A surface Co atom (bonded to H and 9 Co; level with the adsorbate-free surface's top heavy atom; one of 3 alike) beside reacted AlHMe2 (split into CH3Al (on Co), H (on Co) and CH3 (on Co)) on bare Co(0001) (coverage 1.19 per nm²) was studied in r2SCAN+rVV10 (remark: other products may be lower), where its r(Co-H) equals 1.74 Å, its shortest Co–Co bond length equals 2.41 Å and its longest Co–Co bond equals 2.49 Å.